LiMgAlF6 [P321], gap: HSE06, wavelength: 589, thickness: 500 / r²SCAN with independent particles and HSE06's gap, at 589 nm / real part of the refractive index at 589 nm (provided the direct gap exceeds the photon energy): 1.38 / Δn at 589 nm (for hν < direct E_g): 0.006
MoGa24B7N32 [P1] / r2SCAN (remark: the magnetic order is undecided) / net magnetization: 0.05 Bohr magnetons per atom